First-principles data

Within PET-OMat-S (machine-learned potential), the neutral N self-interstitial in Ga4NPAs2 in P-4m2, No. 115 (32-atom supercell, elemental reference states) is found to have a defect formation enthalpy ΔHf of 0.48 eV. Within DFT (LDA), a (0001)-oriented surface of intermetallic Ti3Nb2Al2 in R-3m, No. 166 (13.3-Å-thick slab) (remark: doubtful: it includes the strain energy of another functional's geometry) is found to have a specific surface energy of 2.69 J/m^2. A (110)-oriented surface of intermetallic FeNi2 in I4/mmm, No. 139 (5.2-Å-thick slab) was studied in WC (remark: doubtful: it includes the strain energy of another functional's geometry), where its specific surface energy equals 2.93 J/m^2. LiAuP2 (lithium gold phosphide) in C2/m, No. 12 was studied in DFT-r2SCAN, where its a-axis lattice constant equals 9.234 Å, its b-axis length equals 3.261 Å, its c lattice constant equals 5.660 Å, its mass density equals 5.755 g/cc, its mean NN distance equals 2.362 Å and its angle β between the conventional lattice vectors a and c equals 115.8 °.